1. 2H-molybdenum(IV) selenide (space group #194), Re$_\text{Mo}$: r²SCAN+rVV10 with HSE06 band edges (remark: The perfect crystal gains by a distortion that a defect or a carrier set off in another calculation, so it is probably unstable at 0 K, and these numbers are for the undistorted form) photoluminescence linewidth at room temperature for recombination of a valence-band hole with the defect in charge state 0 0.23 eV
2. Tb$_3$InS$_6$ (space group #58), (100) surface, S termination above half a layer of Tb, TbS and 2 S, from the bulk band edges: HSE06 (remark: 4f levels left out) E$_{vac}$ − E$_{VBM}$ 6.17 eV
3. Ba$_2$Mn$_2$OSe$_2$F$_2$ (space group #139), (101) surface, half a layer of Se termination above F, from the bulk band edges: HSE06 E$_{vac}$ − E$_{VBM}$ 4.70 eV
4. Bi$_2$(SeO$_3$)$_2$(SeO$_4$) (space group #15), Cl$_\text{O}$, site 8f at 0.21 0.4 0.02, in equilibrium with the phases into which the crystal would decompose: r²SCAN with HSE06 band edges formation energy for E$_F$ in the middle of the band gap 2.72 eV
5. Pr$_2$Tl (space group #59), (001) surface, Tl termination above Pr: r2SCAN vacuum work function 3.41 eV
6. KNb3O8 (space group Cmcm), K vacancy, in the growth that favours it most: r²SCAN with HSE06 band edges (remark: further charges may be stable) formation energy at the VBM for charge state +1 2.82 eV, formation energy at the VBM for charge state 0 2.84 eV, formation energy at the VBM for charge state -1 3.77 eV
7. hexagonal Sb2Te (space group P-3m1), dilute La solute: r²SCAN+rVV10 (remark: it replaces Sb) solution enthalpy at the solid solubility limit 1.00 eV, volume change 12.1 Å³ per solute atom
8. zinc-blende InP (space group F-43m), Be on In's site next to a vacancy of In: HSE06 (remark: Be_In–v_In(0) can rearrange into a lower defect; the host may rearrange around Be_In–v_In(0); Be_In–v_In can rearrange into a lower defect) transition level (0/3-) above E$_v$ 1.20 eV, transition level (0/3-) below E$_c$ 0.15 eV
9. MgSi$_x$Ge$_{1-x}$N$_2$ (x = 0.5) (space group #33), configurationally random alloy: HSE06 calculated VBM–CBM gap 4.87 eV
10. Sr$_3$Nb$_2$O$_8$ (space group #166), (01$\bar{1}$2) surface, O termination above SrO: r2SCAN surface energy per unit area 0.84 J/m²
11. Sc$_5$SiTe$_4$ (space group #87), (110) surface, Te termination above Sc and Te: r2SCAN outward displacement of the outermost Te atoms relative to the slab centre 0.14 Å
12. diamond-cubic germanium (space group #227), S$_\text{Ge}$-O$_\text{i}$ associate: HSE06 (remark: shallow levels aren't counted) most positive stable charge state 2 e, most negative thermodynamically stable charge state 0 e
13. ordered InAs$_{0.75}$P$_{0.25}$ (space group #25), (010) surface, InAs termination above InP, from the bulk band edges: r²SCAN+rVV10 electron affinity (EA) 4.80 eV
14. BaZrSi$_2$O$_7$ (space group #14), (100) surface, O termination above O and Si: r2SCAN filled surface-state position with respect to the VB maximum 0.83 eV, directionally averaged tensile surface stress 1.1 N/m
15. Sr$_2$SnVO$_6$ (space group #14), (111) surface, O (out of 4 O) termination above 3 O (out of 4 O) and O: r²SCAN+U V magnetic moment (topmost sites, within atomic spheres) 0.00 μB
16. C-type yttrium(III) oxide, Ge$_\text{Y}$-Ge$_\text{Y}$ associate: HSE06 (remark: some electrons of Ge_Y–Ge_Y(-4) may be the host's own; the host may rearrange around Ge_Y–Ge_Y(-4)) metastable transition level (3-/4-) above E$_v$ 5.21 eV, metastable transition level (3-/4-) below E$_c$ 0.45 eV